compound  symmetry  theory  single-crystal elastic constant C44 [GPa]  Poisson's ratio νH in the Hill approximation  longitudinal acoustic velocity (polycrystalline average) [km/s]  aggregate shear-wave velocity VS [km/s]  θD from elastic constants [K]
HfTiGaC  P-3m1  PET-OMAD-S (machine-learned potential)  97.42  0.215  5.457  3.288  442.2